Calculated properties

When Os2SiGe in P2_1 is calculated with GW (G0W0@PBEsol), the theoretical E_g is 0.69 eV. We ran HSE06+D3(BJ) on a substitutional tin impurity at the iodine site (Sn_{I}) in IOF3 in P2_12_12_1 (doped with 25% tin) and found that its theoretical maximum gap around the Fermi energy is 2.440 eV, its theoretical E_gap (HOMO-LUMO) is 1.915 eV, its net spin magnetic moment per cell is 1 μ_B and its max. atomic spin moment m_s is 0.197 μ_B. We ran PBEsol on the (110) surface of CaYCu2Ga4 in Amm2 (8.9 Å film) (remark: doubtful) and found that its average DOS within approximately ±0.2 eV of the Fermi level is 0.409 states/eV per atom. We ran LDA on Na3WO3F3 in R3 and found that its theoretical maximum gap around the Fermi energy is 4.419 eV and its theoretical E_gap (HOMO-LUMO) is 4.419 eV. When a substitutional niobium impurity at the tin site (Nb_{Sn}) in LiNbO3-type ZnSnO3 in R3c (doped with 12.5% niobium) is calculated with HSE06, the theoretical E_gap (HOMO-LUMO) is 0.000 eV. We ran PBEsol on Y3Cu4Si4 in C2/m and found that its unit-cell parameter a is 7.659 Å, its lattice parameter b is 13.53 Å and its c is 4.095 Å. When Cu7Al(11-20) surface in R-3m (d_slab = 3.9 Å) is calculated with HSE06, the average DOS within approximately ±0.2 eV of the Fermi level is 0.255 states/eV per atom. When a neutral In interstitial in ScIn6GaN8 in Pm (32-atom cell) is calculated with PBEsol, the maximum host-atom displacement is 1.412 Å. We ran mBEEF on TaSiP(100) surface in P4/nmm (d_slab = 5.1 Å) and found that its electron work function is 4.94 eV. When MgPbF6(11-20) surface in R-3 (d_slab = 10.6 Å) is calculated with PET-OMat-S (machine-learned potential), the surface formation energy is 0.64 J/m^2. We ran r²SCAN on PtAgCu5Al(11-20) surface in R3m (d_slab = 8.3 Å) and found that its surface formation energy is 1.44 J/m^2. We ran PBEsol on FeNi5B4 in C2/m and found that its heat of formation is -0.23 eV/atom. We ran mBEEF on a substitutional strontium impurity at the indium site (Sr_{In}) in cubic In2Ge2O7 (on 1 of 8 sublattice sites) and found that its net spin magnetic moment per cell is 0.999 μ_B and its max. atomic spin moment m_s is 0.070 μ_B. When TeAsCl in P3m1 is calculated with PET-MAD-S 1.6+D3(BJ) (machine-learned potential), the VRH shear modulus G is 17.77 GPa, the Young's modulus E in the Hill approximation is 43.95 GPa, the elastic stiffness constant C11 is 69.71 GPa, the elastic stiffness constant C12 is 17.47 GPa, the elastic stiffness constant C13 is 14.80 GPa and the elastic stiffness constant C33 is 33.22 GPa. When the (11-20) surface of AuAg in P-6m2 (4.3 Å film) is calculated with r²SCAN+rVV10 (remark: doubtful: it includes the strain energy of another functional's geometry), the surface formation energy is 1.31 J/m^2. When a sheet of HfVS2Se2 in Pm (1L nanosheet) is calculated with r²SCAN+D3(BJ), the average DOS within approximately ±0.2 eV of the Fermi level is 0.265 states/eV per atom, the spin polarization near E_F is 65.90 % and the max. atomic spin moment m_s is 1.341 μ_B. When a substitutional silicon impurity at the gallium site (Si_{Ga}) in Ca2Mg3Ga in R-3m (doped with 25% silicon) is calculated with OFR2, the average DOS within approximately ±0.4 eV of the Fermi level is 0.594 states/eV per atom. When Pd2Sn in P-62m is calculated with PBEsol (remark: doubtful), the average DOS within approximately ±0.2 eV of the Fermi level is 0.283 states/eV per atom. We ran r²SCAN on AgCrP2S6 in P2/c (remark: not the ground state; doubtful) and found that its hole conductivity effective mass (directional harmonic mean) is 2.016 m0. We ran SevenNet-0+D3(BJ) (machine-learned potential) on InAl4As2Sb3 in Cm and found that its atomic volume is 27.2 Å3/atom. We ran r²SCAN on Cs2SnBr3ClI2 in Fmm2 and found that its heat of formation is -1.48 eV/atom. We ran HSE06 on Ta2Nb3Fe in Cm and found that its average DOS within approximately ±0.4 eV of the Fermi level is 0.824 states/eV per atom, its spin polarization near E_F is -8.73 %, its max. atomic spin moment m_s is 2.932 μ_B and its energy of mixing ΔE_mix (reference states: Ta5Fe and Nb5Fe, both in space group C2/m) is 13.59 meV/atom. We ran r²SCAN on a substitutional zirconium impurity at the tantalum site (Zr_{Ta}) (site 1 of 2) in Ta4W5Mo in P4/mmm (on 1 of 16 sublattice sites) and found that its ΔE_sub is 0.98 eV. We ran HISS on the (110) surface of Y4CuIn in P21/m (8.3 Å film) (remark: doubtful: the cells may differ in a second way, such as a distortion that only some of them made, so their differences needn't come from the stated change) and found that its electron work function is 3.31 eV.